{"compound": "CsAu3O4", "space_group": "C2/m", "method": "r2SCAN", "shear modulus [GPa]": 10, "Young's modulus E [GPa]": 26}
{"compound": "LaMgPd", "space_group": "P-62m", "method": "r2SCAN", "shear modulus [GPa]": 21, "Young's modulus E [GPa]": 56}
{"compound": "ScReSi", "space_group": "P-62m", "method": "r2SCAN", "shear modulus [GPa]": 100, "Young's modulus E [GPa]": 255}
{"compound": "SnZn4Rh6Na", "space_group": "I4/mmm", "method": "r2SCAN", "shear modulus [GPa]": 77}